Computed values

According to HSEsol, tetragonal Ra<sub>2</sub>TeF<sub>2</sub> (I4/mmm) has a theoretical band-gap energy of 3.1 eV.
Experiment gives bulk LaRhP (I41md) a band gap of 0 eV (a metal, no gap). At the DFT-HSE06 level, the (1 1 0) surface of tetragonal LaRhP (I4<sub>1</sub>md) (5.8 Å thick) shows a theoretical band-gap energy of 0.0 eV.
According to HISS, the (010) surface of K2Cd3SnP4 (Cm) (8.6 Å film) (remark: doubtful: it includes the strain energy of another functional's geometry) has a surface energy γ of 0.5 J/m².
According to DFT-PBEsol, neutral Li in an interstitial position in tetragonal AgBiW<sub>2</sub>O<sub>8</sub> (silver bismuth tungstate) (I-4) (24-atom host supercell, chemical potentials taken from the elemental phases) (remark: doubtful: the cell isn't fully relaxed) has a ΔE<sub>f</sub> of -0.7 eV.
According to r2SCAN+D3(BJ)-ATM, an Ir-on-In substitution in rhombohedral In<sub>2</sub>S<sub>3</sub> (indium sulfide) (R-3c) (1/12 substitution) has an energy of substitution of 1.1 eV.
According to PET-MAD-S 1.6 (machine-learned potential), the (10-10) surface of trigonal Ag<sub>5</sub>Cu<sub>4</sub> (P31m) (16.5 Å thick) has a surface energy γ of 1.2 J/m².
At the DFT-HSE06 level, the (010) surface of K2PbSn2Se4 (C2/m) (6.2 Å film) shows a theoretical band-gap energy of 1.7 eV.
At the DFT-r2SCAN level, the (1 0 0) surface of orthorhombic Ag<sub>3</sub>PSe<sub>4</sub> (Pmn2<sub>1</sub>) (15.7 Å thick) shows a surface energy γ of 0.3 J/m².
According to DFT (LDA), an In-on-Cd substitution (site 3 of 3) in orthorhombic Rb<sub>2</sub>Cd<sub>5</sub>As<sub>4</sub> (Cmcm) (1/20 substitution) (remark: doubtful: it includes the strain energy of another functional's geometry) has an energy of substitution of 0.2 eV.
At the rev-vdW-DF2 level, a sheet of GeSbTe (Pnna) (1 layer) shows a conduction-band effective mass of 0.65 m_e.
According to DFT-PBEsol, the (101) surface of FeRh5Pt4 (P4/mmm) (10.7 Å film) (remark: not the ground state) has a net spin moment of 0.3 Bohr magnetons per atom.
At the DFT-HSE06 level, a Si-on-P substitution in tetragonal AgIn<sub>3</sub>P<sub>2</sub>Te<sub>2</sub> (P-4m2) (1/8 substitution) shows a theoretical largest energy gap near the Fermi level of 0.699 eV and a theoretical highest occupied to lowest unoccupied eigenvalue gap of 0.000 eV.
According to DFT (LDA), the (0001) surface of trigonal Ir<sub>2</sub>In<sub>3</sub> (P-3m1) (22.0 Å thick) has a surface energy γ of 1.3 J/m².
According to DFT-HSE06, germanium substituting for phosphorus in CaO₈P₂Ti (#12) (on 1 of 6 sublattice sites) has an a of 8.165 Å, a cell length b of 5.279 Å, a lattice parameter c of 6.962 Å, an avg. dopant–NN distance (4 neighbors) of 1.744 Å and a change in average atomic volume of 1.390 %.
At the HISS level, a (001)-oriented film of Ti<sub>2</sub>NbGe<sub>6</sub> (thickness ≈ 14 Å, indexed as {0001} in the underlying hexagonal cell, Hf substituted for the outermost Ti) shows a work function φ of 3.7 eV.
At the DFT-r2SCAN level, a neutral Sn-on-Rh antisite in rhombohedral Sr<sub>2</sub>Rh<sub>3</sub>Sn (R-3m) (supercell of 24 atoms) shows a D(E) averaged from about 0.4 eV below to about 0.4 eV above E<sub>F</sub> of 0.508 states/eV per atom.
According to DFT (LDA), orthorhombic Al<sub>4</sub>ZrTiO<sub>10</sub> (Amm2) has a theoretical largest energy gap near the Fermi level of 3.256 eV and a theoretical highest occupied to lowest unoccupied eigenvalue gap of 3.256 eV.
At the DFT-r2SCAN level, a (11-20)-oriented film of Hf<sub>4</sub>InC<sub>2</sub>Sb (~8 Å thick, indexed on the ordered crystal's axes) shows a D(E) averaged from about 0.2 eV below to about 0.2 eV above E<sub>F</sub> of 0.482 states/eV per atom.
At the PET-OMAD-S (machine-learned potential) level, cubic Nb<sub>3</sub>Ga<sub>2</sub>C (P4<sub>1</sub>32) shows an enthalpy of formation of -0.5 eV atom⁻¹.
At the vdW-DF-cx level, a S-on-Se substitution (site 2 of 4) in wurtz-kesterite Li<sub>2</sub>ZnSnSe<sub>4</sub> (1/16 substitution) (remark: doubtful: it includes the strain energy of another functional's geometry) shows an energy of substitution of -0.4 eV.
At the r2SCAN+D3(BJ) level, a neutral Se-on-Sn antisite (site 1 of 3) in ZrSn3SSe7 (P1) (24-atom cell, from the pure elements) shows a ΔE<sub>f</sub> of 2.0 eV.
According to DFT-PBEsol, the (0 1 0) surface of monoclinic Sc<sub>2</sub>Ge<sub>2</sub>Se<sub>5</sub> (Cm) (10.9 Å thick) has an ionization potential of 5.0 eV.
At the PET-OMAD-S (machine-learned potential) level, the (1 1 1) surface of cubic Cu<sub>3</sub>Si (tricopper silicide) (Pm-3m) (10.4 Å thick) shows a surface energy γ of 1.2 J/m².
At the PBEsol+DMFT level, the (1 0 0) surface of tetragonal Nb<sub>2</sub>Ir<sub>2</sub>In (P4/mbm) (11.5 Å thick) shows a theoretical band-gap energy of 0.0 eV.